{"formula": "low-density non-crystalline InGaZnO₄ (mass density 5.24 g/cm³)", "case": "Ga atom (bonded to 4 O; 3.77 Å from the defect) at an O vacancy holding two H (charge 0; as two H on metals; the missing O was bonded to 2 Ga and 1 Zn; nearest metals Ga at 1.7 Å, Ga at 1.9 Å, Zn at 3.4 Å, In at 3.9 Å and Ga at 4.1 Å)", "xc": "r²SCAN", "remark": "not checked against measurements; a learned potential made the glass; with the core hole its sign may differ", "initial-state gallium 1s core-electron binding energy minus its mean value in the film without defects [eV]": 0.27, "Ga 1s binding energy shift in the initial-state approximation, relative to the same atom without the defect [eV]": 0.05}